Within r²SCAN+rVV10, holmium-doped tetragonal HfO2 (space group P42/nmc) with Ho on 12.5% of its cation sites and compensating vacancies on 3.12% of its O sites (stress-free, one quasi-random Hf28Ho4O62 cell) (remark: this method missed its lab check; the tetragonal cell is distorted, and is tetragonal only on average; the cell is held, and may deform if free) is found to have an εr^S (static, mean) of 32.7, a smallest eigenvalue of the static εr tensor at zero strain change of 28.9, a middle eigenvalue of the static dielectric tensor at fixed strain of 31.8 and a maximum principal value of the clamped static dielectric tensor (constant strain) of 37.5.
Within DFT-LDA, tetragonal (P42/nmc) HfO2 with Lu on 6.25% of the cation sites and compensating vacancies on 1.56% of the O sites (clamped to the polar phase's (001) plane at +2% biaxial strain, in its own lowest orientation, one quasi-random Hf30Lu2O63 cell) (remark: the same calculation in r2SCAN+rVV10 missed its lab check; the tetragonal cell is distorted, and is tetragonal only on average) is found to have an εr^S (static, mean) of 26.5, a static κ normal to the film at fixed strain, in-plane fourfold axis of 26.5, a smallest eigenvalue of the static εr tensor at zero strain change of 17.8, a middle eigenvalue of the static dielectric tensor at fixed strain of 26.5 and a maximum principal value of the clamped static dielectric tensor (constant strain) of 35.2.